DFT results

crystal  symmetry  case  theory  remark  result
ordered BeS0.5Te0.5  I-42d  As substitutional on S, 1 out of 8  LDA  doubtful  net spin magnetic moment per cell 0.000 Bohr magnetons; maximum atom-resolved spin moment 0.000 Bohr magnetons
C15 TaCr2  -  Bi substitutional on Ta, 1 out of 8  MS-PBEl  -  near-Fermi-level density of states (DOS, window half-width ≈ 0.4 eV) 0.898 states/eV per atom
CdSe (cadmium(II) selenide)  P42/mnm  -  B1WC  -  median optical transition energy E_med 5.655 eV
Sc2FeSiGe  C2/m  -  r2SCAN  -  elastic Debye temperature θ_D 515.5 K
InSbTe4  C2/m  (010) surface, 4.3 Å film  r2SCAN  -  ionisation energy 4.30 eV
Sc2Cu2In  P4/mbm  (100) surface, 10.7 Å film  PBEsol  -  near-Fermi-level density of states (DOS, window half-width ≈ 0.2 eV) 0.941 states/eV per atom
La4SnPb3O4  I4mm  -  r2SCAN  -  theoretical E_g 0.00 eV
Ti2N2O  Cmc21  -  PBEsol  -  m_e* 0.92 mₑ
Nb4Pt  Fmmm  -  mBEEF  -  near-Fermi-level density of states (DOS, window half-width ≈ 0.2 eV) 1.034 states/eV per atom
ZrTaC  -  thin (110)-oriented layer, approximately 9 Å thick, indexed in the unit cell of the ordered structure  N12  -  near-Fermi-level density of states (DOS, window half-width ≈ 0.2 eV) 0.741 states/eV per atom
NbMo3  Fm-3m  -  r2SCAN  -  near-Fermi-level density of states (DOS, window half-width ≈ 0.2 eV) 0.507 states/eV per atom; avg. Fermi velocity v_F 7.091 10⁵ m/s
Sc2MoMn  P4mm  -  PBEsol  -  bulk modulus 100 GPa
TaW2MoP4  P3m1  B substituting for P (next to 3 Mo and 3 W), 1 in 16  r²SCAN+D3(BJ)-ATM  -  near-Fermi-level density of states (DOS, window half-width ≈ 0.4 eV) 0.383 states/eV per atom
ordered GaP0.375As0.625  Cm  -  rSCAN  -  theoretical largest E_g near the Fermi energy 1.426 eV; theoretical energy separation between the highest filled and lowest empty states 1.426 eV
Sc2NiAs(010) surface  Amm2  slab thickness = 9.1 Å  r²SCAN+rVV10  -  near-Fermi-level density of states (DOS, window half-width ≈ 0.2 eV) 0.823 states/eV per atom
Be2Si2P3As  C2  Sn substituting for Si, 1 in 16  r²SCAN+SOC  doubtful: it includes the strain energy of another functional's geometry  ΔE_sub 0.79 eV
Mg4HgSeTe4  I-4  -  LDA  doubtful: it includes the strain energy of another functional's geometry  formation enthalpy -0.76 eV/atom
CaAg6Ga4  P-6m2  Zn substituting for Ga (10-fold site), 25% Zn  vdW-DF3-opt1  -  near-Fermi-level density of states (DOS, window half-width ≈ 0.4 eV) 0.360 states/eV per atom
Cu2CdGeTe4  I-42m  Bi substitutional on Te, 1 out of 16  HSE06  doubtful: it includes the strain energy of another functional's geometry  ΔE_sub 1.47 eV
Bi2AsTe  R-3m  -  PBEsol  -  bulk modulus 61 GPa
CaPtF6 (calcium hexafluoroplatinate(IV))  R-3  Ga substitutional on Pt, 1 out of 4  r²SCAN+D3(BJ)  -  net spin magnetic moment per cell 1 Bohr magnetons; maximum atom-resolved spin moment 0.148 Bohr magnetons
TiVInC  P-3m1  neutral vacancy on the C sublattice (next to 6 V), 32-atom supercell, referenced to the pure elements  PBEsol  -  E_form 2.94 eV
MgScPt6  P4/mmm  -  HSE06  -  theoretical E_g 0.00 eV
Sr4YTe5  I4/m  neutral vacancy on the Te sublattice (next to 4 Sr and 2 Y), periodic cell with 30 atoms  PBEsol  -  near-Fermi-level density of states (DOS, window half-width ≈ 0.4 eV) 0.369 states/eV per atom
Ru5Rh2Al7  P2/m  Cu substitutional on Rh, 1 out of 4  AM05  doubtful: it includes the strain energy of another functional's geometry  ΔE_sub 1.14 eV
Ga2Al2NP3(010) surface  Cm  slab thickness = 3.7 Å  r2SCAN  -  EA 3.35 eV
Cs2MgMnF6  P4/mmm  -  PBEsol  -  bulk modulus 71 GPa
ZrMo2ReS8  Pmm2  Bi substituting for Mo (site 2 of 2), 1 in 4  LDA  doubtful: it includes the strain energy of another functional's geometry  ΔE_sub 4.40 eV
BaN3Cl  P21/m  neutral N-on-Cl antisite defect, periodic cell with 30 atoms  HSE06  -  average outward breathing displacement of the defect's nearest neighbours -0.035 Å; largest host-atom relaxation distance 0.131 Å
KScRu2O6  Imm2  (100) surface, 8.4 Å film  PBEsol  -  near-Fermi-level density of states (DOS, window half-width ≈ 0.2 eV) 0.711 states/eV per atom; spin polarization near the Fermi level -9.20 %; maximum atom-resolved spin moment 0.319 Bohr magnetons
MgCd2Sn3O6  P1  P substitutional on O (next to 2 Cd and 2 Sn), 1 out of 12  r²SCAN+D3(BJ)  -  net spin magnetic moment per cell 1 Bohr magnetons; maximum atom-resolved spin moment 0.235 Bohr magnetons
HfFe2Ge  Fm-3m  -  r2SCAN  -  bulk modulus 215 GPa